* Li2FeI4 in P-42m: r2SCAN+rVV10 average volume per atom 34.1 Å3/atom
* Y4C5 in Pbam: DFT (PBEsol) average volume per atom 15.6 Å3/atom
* Ti8Os8P8H in Pm, without spin polarization: r2SCAN meta-GGA average volume per atom 13.4 Å3/atom
* thiospinel CoRh2S4: r2SCANh average volume per atom 17.2 Å3/atom
* Ti3NbO in Pm-3m: r2SCAN meta-GGA average volume per atom 14.4 Å3/atom
* Zr15PoO32 in P1: r2SCAN meta-GGA average volume per atom 12.0 Å3/atom
* breathing pyrochlore CuInCr4S8: r2SCAN meta-GGA average volume per atom 18.2 Å3/atom
* Sr3Al2O6 in I-4: HSE06 hybrid DFT average volume per atom 16.2 Å3/atom
* Ag4Hg3Sn2Se9 in Cm: r2SCAN+rVV10 average volume per atom 27.9 Å3/atom
* Cs3Au3Bi2 in R-3m: r2SCAN+rVV10 average volume per atom 36.8 Å3/atom
* Rh31Cu in Pm-3m, without spin polarization: r2SCAN meta-GGA average volume per atom 13.7 Å3/atom
* Be2Sn2AsP3 in C2: r2SCAN meta-GGA average volume per atom 20.5 Å3/atom
* In7GaSb24S48 in Cm: HSE06+D3 average volume per atom 24.3 Å3/atom
* Ti2Ni2Ga in P42/mnm: r2SCAN meta-GGA average volume per atom 13.6 Å3/atom
* spinel Y2CdSe4 in Fd-3m: HSE06 hybrid DFT average volume per atom 28.9 Å3/atom
* Zn2SiSe4 in I-42m: r2SCAN meta-GGA average volume per atom 24.0 Å3/atom